## W2TcAlSi5 (space group I4mm)
LDA results
depth of absorption at 30.4 nm by TDDFT: 29.6 nm
depth of absorption at 58.4 nm by TDDFT: 14.7 nm
reflectance at 30.4 nm by TDDFT: 0.19 %
reflectance at 58.4 nm by TDDFT: 39.6 %

## MgS2 (space group Pnnm)
LDA results
depth of absorption at 30.4 nm by TDDFT: 386.4 nm
depth of absorption at 58.4 nm by TDDFT: 22.3 nm
reflectance at 30.4 nm by TDDFT: 0.18 %
reflectance at 58.4 nm by TDDFT: 8.5 %
depth of absorption at 30.4 nm over that at 58.4 nm: 17.3

## B5C2N5 (space group P3m1)
LDA results
depth of absorption at 30.4 nm by TDDFT: 27.0 nm
depth of absorption at 58.4 nm by TDDFT: 4.6 nm
reflectance at 30.4 nm by TDDFT: 3.29 %
reflectance at 58.4 nm by TDDFT: 33.0 %

## Pt2B (space group P63/mmc)
LDA results
depth of absorption at 30.4 nm by TDDFT: 10.2 nm
depth of absorption at 58.4 nm by TDDFT: 4.8 nm
reflectance at 30.4 nm by TDDFT: 2.86 %
reflectance at 58.4 nm by TDDFT: 30.4 %

## Li2CrI6 (space group C2/m)
LDA results
depth of absorption at 30.4 nm by TDDFT: 291.5 nm
depth of absorption at 58.4 nm by TDDFT: 27.1 nm
reflectance at 30.4 nm by TDDFT: 0.04 %
reflectance at 58.4 nm by TDDFT: 4.1 %
depth of absorption at 30.4 nm over that at 58.4 nm: 10.8

## PuIr2B2C (space group I4/mmm)
LDA results
depth of absorption at 30.4 nm by TDDFT: 15.2 nm
depth of absorption at 58.4 nm by TDDFT: 6.3 nm
reflectance at 30.4 nm by TDDFT: 2.23 %
reflectance at 58.4 nm by TDDFT: 17.5 %

## NaEuPt6B2 (space group P6/mmm)
LDA results
depth of absorption at 30.4 nm by TDDFT: 11.4 nm
depth of absorption at 58.4 nm by TDDFT: 6.5 nm
reflectance at 30.4 nm by TDDFT: 2.07 %
reflectance at 58.4 nm by TDDFT: 12.6 %

## MnPt5As (space group P4/mmm)
LDA results
depth of absorption at 30.4 nm by TDDFT: 12.2 nm
depth of absorption at 58.4 nm by TDDFT: 5.3 nm
reflectance at 30.4 nm by TDDFT: 1.71 %
reflectance at 58.4 nm by TDDFT: 20.9 %

## cotunnite-type ThS2
LDA results
depth of absorption at 30.4 nm by TDDFT: 37.8 nm
depth of absorption at 58.4 nm by TDDFT: 10.6 nm
reflectance at 30.4 nm by TDDFT: 1.06 %
reflectance at 58.4 nm by TDDFT: 9.1 %
depth of absorption at 30.4 nm over that at 58.4 nm: 3.5

## Li2S (space group P4/nmm)
LDA results
depth of absorption at 30.4 nm by TDDFT: 651.8 nm
depth of absorption at 58.4 nm by TDDFT: 29.8 nm
reflectance at 30.4 nm by TDDFT: 0.08 %
reflectance at 58.4 nm by TDDFT: 3.9 %
depth of absorption at 30.4 nm over that at 58.4 nm: 21.9

## Pt3B (space group Cm)
LDA results
depth of absorption at 30.4 nm by TDDFT: 10.2 nm
depth of absorption at 58.4 nm by TDDFT: 4.8 nm
reflectance at 30.4 nm by TDDFT: 2.69 %
reflectance at 58.4 nm by TDDFT: 23.5 %

## Li2MgS2 (space group P-3m1)
LDA results
depth of absorption at 30.4 nm by TDDFT: 691.4 nm
depth of absorption at 58.4 nm by TDDFT: 28.4 nm
reflectance at 30.4 nm by TDDFT: 0.10 %
reflectance at 58.4 nm by TDDFT: 5.1 %
depth of absorption at 30.4 nm over that at 58.4 nm: 24.3

## IrPt2B3 (space group C2/m)
LDA results
depth of absorption at 30.4 nm by TDDFT: 13.5 nm
depth of absorption at 58.4 nm by TDDFT: 5.4 nm
reflectance at 30.4 nm by TDDFT: 2.15 %
reflectance at 58.4 nm by TDDFT: 27.8 %

## MgBeCl4 (space group I-4)
LDA results
depth of absorption at 30.4 nm by TDDFT: 387.0 nm
depth of absorption at 58.4 nm by TDDFT: 12.7 nm
reflectance at 30.4 nm by TDDFT: 0.25 %
reflectance at 58.4 nm by TDDFT: 7.6 %
depth of absorption at 30.4 nm over that at 58.4 nm: 30.5

## Mo4C2H (space group Fd-3m)
r²SCAN results
depth of absorption at 30.4 nm by TDDFT: 8.3 nm
depth of absorption at 58.4 nm by TDDFT: 6.7 nm
reflectance at 30.4 nm by TDDFT: 2.05 %
reflectance at 58.4 nm by TDDFT: 25.8 %

## A15 Nb3Al (space group Pm-3n)
LDA results
depth of absorption at 30.4 nm by TDDFT: 8.6 nm
depth of absorption at 58.4 nm by TDDFT: 20.4 nm
reflectance at 30.4 nm by TDDFT: 2.5 %
reflectance at 58.4 nm by TDDFT: 11.0 %